An In atom (bonded to 5 O at 2.02 to 2.35 Å) in amorphous In-Ga-Zn oxide (In:Ga:Zn = 1:2:1) (defect-free, quenched sample 6) was studied in DFT (r2SCAN) (remark: such values missed their lab check, which had only other elements; a learned potential made the glass), where its quadrupole coupling C_Q of ¹¹⁵In equals 173 MHz and its field-gradient asymmetry η equals 0.53.
The Sn_C–Mg_C center in cubic C (Fd-3m) (charge +2, spin 1, about C3v symmetry, nucleus: C with 4 C at 1.53 to 1.55 Å, 2.37 Å from the atom with the most spin, mean of 3 alike) was studied in r²SCAN on HSE06 geometries (remark: probably depends on the cell's size; in a test radical the isotropic part was over 25% off the all-electron value), where its isotropic ¹³C hyperfine coupling a equals 5.73 MHz and its axial ¹³C hyperfine coupling b (A∥ = a + 2b) equals 1.60 MHz.
Within optB88-vdW//rev-vdW-DF2, atomic N adsorbed on Mo(110) precovered with 1.7 C6H6 per nm² (1.75 nm² cell) (remark: the same calculation in rev-vdW-DF2 missed its lab check on clean surfaces; the clean surface's cell may differ in width) is found to have a change in adsorption energy from the clean surface (positive if weaker) of -0.08 eV.
Within DFT (r2SCAN), vacancy-mediated Au diffusion in hexagonal AlV2C (P63/mmc) (Al-site substitutional–vacancy pair, vacancy also on the Al site) is found to have a magnetic moment of Au (at the transition state) of 0 μB, a relaxation volume (at the transition state) of 4.4 Å³, a shortest Au-Al distance (at the transition state) of 2.65 Å and a shortest Au-V distance (at the transition state) of 2.78 Å.
Within r²SCAN molecular dynamics, one impact of a neutral 50 eV Ar atom on uncovered MgO(100) substrate (at normal incidence, aiming point 0.1 Å from the highest-lying atom (O), impact line 0.09 Å from top O and 0.10 Å from Mg 2.1 Å deeper than the top, slab temperature 0 K, depths taken below the host's highest atom, negative above it) (remark: one trajectory, not a mean) is found to have a depth of the projectile (at 50.7 fs) of 0.18 Å, a depth of the projectile (at 110.6 fs) of -0.66 Å, a depth of the projectile (at 141.2 fs) of -1.85 Å, a depth of the projectile (at 168.6 fs) of -3.04 Å and a depth of the projectile (at 196.1 fs) of -4.25 Å.
Within LAK on r²SCAN geometries, a Ga atom (bonded to 4 O; 3.82 Å from the defect) at an O vacancy (charge 0; the missing O was bonded to 2 Ga and 1 Zn; nearest metals Ga at 1.2 Å, Ga at 1.6 Å, Zn at 2.1 Å, Zn at 2.8 Å and Ga at 3.2 Å) in amorphous ternary oxide containing gallium and zinc in a mole ratio of 1 to 1 (remark: such values missed their lab check; a learned potential made the glass; the sign means little, as η is near 1) is found to have a quadrupole coupling C_Q of ⁷¹Ga of 20.0 MHz.
Within DFT (r2SCAN), the V_Zn–S_O center in wurtzite ZnO (P63mc) (charge -2, Cs symmetry, atom: the defect's S, with 3 Zn as neighbours) is found to have an on-site force constant (stiffest axis, with all other atoms held) of 12.6 eV/Å², an on-site force constant (middle axis, with all other atoms held) of 11.9 eV/Å² and an on-site force constant (softest axis, with all other atoms held) of 8.11 eV/Å².
the reaction Ta(N(CH3)2)4(NH3)* → Ta(N(CH3)2)3(NH3)* + N(CH3)2* on N-terminated ε-TaN(10-11) was studied in harmonic transition-state theory on RPBE//rev-vdW-DF2, where its log10 of the forward rate constant in s⁻¹ (200 °C) equals 13.0, its log10 of the forward rate constant in s⁻¹ (300 °C) equals 13.1, its log10 of the forward rate constant in s⁻¹ (400 °C) equals 13.1 and its log10 of the backward rate constant in s⁻¹ (300 °C, per site at unit coverages) equals -9.8.
the reaction CoCp2* → Co(cyclo[CCHCHCHCH])(Cp)* + H* on Co/Si-terminated CoSi(100) precovered with 6.4 Cl per nm² (slab cell with a surface area of 1.56 nm²) was studied in optB88-vdW//rev-vdW-DF2 (remark: the same calculation in rev-vdW-DF2 missed its lab check on clean surfaces' barriers; includes a transfer of charge that depends on the cell, and is probably overstated), where its activation barrier from the adsorbed reactant equals 0.83 eV.
Within DFT (r2SCAN), Mg/Sn co-doped zinc-blende AlN (25% Mg and 25% Sn, as fractions of cation sites) (fully relaxed Al24Mg12Sn12N48 supercell, one special quasi-random structure) (remark: not checked against measurements) is found to have an energy relative to the wurtzite phase of 28.9 meV per formula unit.
The H_i–Mn_Ga center in wurtzite GaN (charge 0, spin 5/2, about C3v symmetry, nucleus: Mn with 1 H at 1.90 Å and 4 N at 2.00 to 2.46 Å, part of the defect and with the most spin) was studied in DD-PBE0 on HSE06 geometries (remark: not checked against measurements), where its quadrupole coupling eQVzz/h of ⁵⁵Mn equals 123 MHz.
Within transition-state theory on ωB97M-V//r²SCAN+rVV10, the ligand transfer F* + Hhfac → hfac* + HF, which hands hfac to a top Si atom (originally bonded to 3 N and 1 F) on (0001)-oriented β-Si3N4 with a mixed surface termination of F (6.0 per nm²) and NH (6.0 per nm²) (1.50 nm² slab cell) (remark: r2SCAN+rVV10 missed its lab check on barriers) is found to have a log10 of the rate constant of crossing the barrier in s⁻¹ (from the adsorbed state, 150 °C) of -13.3, a log10 of the rate constant of crossing the barrier in s⁻¹ (from the adsorbed state, 250 °C) of -8.3 and a log10 of the rate constant of crossing the barrier in s⁻¹ (from the adsorbed state, 350 °C) of -5.0.